Crystal, Space group, System, Functional, Remark, Result
Ag₂CuSn, P4/mmm, -, MS1, -, density of states within about 0.4 eV of the Fermi energy 0.286 states/eV per atom
NpAl₄, Imma, -, AM05, not the ground state, density of states within about 0.4 eV of the Fermi energy 1.494 states/eV per atom; spin polarisation near the Fermi level 68.13 %; maximum local spin moment 3.593 μ_B
W₂Mo₁₃, P-1, -, HSE03, -, density of states within about 0.4 eV of the Fermi energy 0.485 states/eV per atom
β-Ti3Au, Pm-3n, -, OFR2, -, density of states within about 0.4 eV of the Fermi energy 1.071 states/eV per atom
Sc₃Pd₂Ni, P4/mmm, "neutral O in an interstitial position, supercell size: 24 atoms", HSE06, -, density of states within about 0.4 eV of the Fermi energy 0.475 states/eV per atom
V, Im-3m, "Pd substituting for V, 1 in 32", r²SCAN, -, density of states within about 0.4 eV of the Fermi energy 1.447 states/eV per atom
ScIrGa₂, P2₁/m, "Zr substituting for Sc, 1/8 substitution", r²SCAN, -, density of states within about 0.4 eV of the Fermi energy 0.518 states/eV per atom
B20 NiSi, P2₁3, "vanadium substituting for Si, 1/16 substitution", SCAN+rVV10, -, density of states within about 0.4 eV of the Fermi energy 0.429 states/eV per atom
Ru₄FeAl₃, P4/mmm, "Co substituting for Fe, 1/4 substitution", r²SCAN, -, density of states within about 0.4 eV of the Fermi energy 0.635 states/eV per atom; spin polarisation near the Fermi level -5.72 %; total spin moment per cell 0.416 μ_B; maximum local spin moment 2.783 μ_B
Ba₅Al₅Si, P-6m2, "Sr substituting for Ba (5-fold site), 1/15 substitution", HSE06, -, density of states within about 0.4 eV of the Fermi energy 0.342 states/eV per atom
inverse perovskite La₃InO, -, "Bi substituting for In, 1/8 substitution", HISS, doubtful, density of states within about 0.4 eV of the Fermi energy 0.627 states/eV per atom
RhPt₃Al₄, R3, "neutral antisite Rh on the Pt sublattice, supercell size: 32 atoms", HSE06, -, density of states within about 0.4 eV of the Fermi energy 0.376 states/eV per atom
HfFeB4, Cmmm, "N substituting for B (site 2 of 3), 1 in 16", r²SCAN, -, density of states within about 0.4 eV of the Fermi energy 0.348 states/eV per atom
La₄Y₂SbP₃, Amm2, -, PBEsol, -, density of states within about 0.4 eV of the Fermi energy 0.772 states/eV per atom; alloy formation enthalpy from the P4/mbm parent compounds La₂YSb₂ and La₂YP₂ 20.49 meV/atom
LaYPt₂, Amm2, -, HSE06, -, density of states within about 0.4 eV of the Fermi energy 0.548 states/eV per atom
La₂Al₂Ge, Cmcm, "neutral Ge self-interstitial, supercell size: 30 atoms", SOGGA, -, density of states within about 0.4 eV of the Fermi energy 0.614 states/eV per atom
Ca₃Ni₄Cu₄, I-42m, "Fe substituting for Cu, 1/12 substitution", OFR2, -, density of states within about 0.4 eV of the Fermi energy 0.576 states/eV per atom; spin polarisation near the Fermi level -16.77 %; total spin moment per cell 3.837 μ_B; maximum local spin moment 2.845 μ_B
HfNi₂B₂, I4/mmm, -, TASK, -, density of states within about 0.4 eV of the Fermi energy 0.483 states/eV per atom
Hf₄TaC₃N₂, Cm, -, PBEsol, -, density of states within about 0.4 eV of the Fermi energy 0.245 states/eV per atom
CaFeSn₃, I4mm, "neutral missing Fe atom, supercell size: 25 atoms", r²SCAN, -, density of states within about 0.4 eV of the Fermi energy 0.593 states/eV per atom; spin polarisation near the Fermi level -37.79 %; total spin moment per cell 7.457 μ_B; maximum local spin moment 2.386 μ_B
Zr4Nb4Ni, I4/mmm, -, TASK, -, density of states within about 0.4 eV of the Fermi energy 1.136 states/eV per atom
YIr₂GaSi, P4/nmm, -, r2SCAN+SOC, -, density of states within about 0.4 eV of the Fermi energy 0.482 states/eV per atom
TaW₇, P-4m2, -, r2SCAN+SOC, -, density of states within about 0.4 eV of the Fermi energy 0.459 states/eV per atom
IrPt₃Ge₄, Pm, "neutral antisite Ir on the Pt sublattice (site 2 of 3), supercell size: 32 atoms", mBEEF, -, density of states within about 0.4 eV of the Fermi energy 0.261 states/eV per atom